{"formula": "B2 TiCo", "sg": "No. 221", "xc": "GGA-PBEsol", "spin moment at the Ti site [Bohr magnetons]": 0.00, "spin moment at the Co site [Bohr magnetons]": 0.76}
{"formula": "columbium", "xc": "revPBE", "lattice parameter along the a axis [Å]": 3.323, "observed": "a = 3.294 Å (bcc, 293 K, X-ray diffraction)"}
{"formula": "NaCaB5O6(OH)6·5H2O", "sg": "No. 2", "xc": "BLYP, Reuss's bound, as under hydrostatic pressure", "compression modulus [GPa]": 25}
{"formula": "cubic praseodymium dihydride", "xc": "HSEsol", "heat of formation [eV/atom]": -0.76, "observed": "formation enthalpy -200 kJ/mol (single crystal, 298 K)"}